When Zn (P63/mmc) is measured, the mean surface energy is 0.83 J/m² (solid-vapor, at the melting point). At the DFT-PBE level, hcp zinc(101̄0) surface (space group P6₃/mmc) (9.2 Å thick) shows an E_surf of 0.5 J/m².
At the vdW-DF2 level, CoPd(101̄0) surface (space group P3̄m1) (6.8 Å thick) (remark: doubtful: it includes the strain energy of another functional's geometry) shows an E_surf of 1.1 J/m².
According to MACE-MPA-0 (machine-learned potential), cubic cesium zirconium iodide(111) surface (6.7 Å thick) has an E_surf of 0.0 J/m².
According to DFT-PBEsol, orthorhombic KCNS(010) surface (16.4 Å thick) has an E_surf of 0.2 J/m².
According to DFT-PBE, alpha-tungsten disilicide(001) surface (11.7 Å thick) (remark: doubtful: it includes the strain energy of another functional's geometry) has an E_surf of 2.5 J/m².
According to DFT-r2SCAN, Li₂RhPtGa₄(101̄0) surface (space group R3̄m) (3.8 Å thick) has an E_surf of 1.0 J/m².
According to PET-OMat-S (machine-learned potential), the (001) surface of Zr2TaC3 (space group I4/mmm) (20.6 Å film) has an E_surf of 1.4 J/m².
At the DFT-PBEsol level, zinc-blende niobium mononitride(110) surface (11.8 Å thick) (remark: doubtful: it includes the strain energy of another functional's geometry) shows an E_surf of 0.9 J/m².
At the PET-OMat-S (machine-learned potential) level, HfPtS₂Se₂(110) surface (space group Imm2) (15.8 Å thick) shows an E_surf of 0.5 J/m².
At the PET-OMAD-S (machine-learned potential) level, PdAl₂(111) surface (space group Fm3̄m) (10.3 Å thick) shows an E_surf of 1.1 J/m².
At the MACE-MPA-0 (machine-learned potential) level, barium carbonate(100) surface (space group C2/m) (10.1 Å thick) shows an E_surf of 0.4 J/m².
According to PET-OMat-S (machine-learned potential), tantalum monoboride(001) surface (space group Fm3̄m) (13.8 Å thick) has an E_surf of 2.1 J/m².
According to DFT-PBEsol, the (11-20) surface of Na3LiS4 (space group P-6m2) (8.6 Å film) has an E_surf of 0.4 J/m².
According to PET-OMat-S (machine-learned potential), wurtzite gallium antimonide(112̄0) surface (space group P6₃mc) (6.5 Å thick) has an E_surf of 0.4 J/m².
At the PET-OMAD-S (machine-learned potential) level, the (10-11) surface of SnSb2S2Te2 (space group R-3m) (10.6 Å film) shows an E_surf of 0.2 J/m².
At the DFT-PBE level, Pb₄SnSe₅(010) surface (space group R3̄m) (8.6 Å thick) (remark: doubtful: it includes the strain energy of another functional's geometry) shows an E_surf of 0.2 J/m².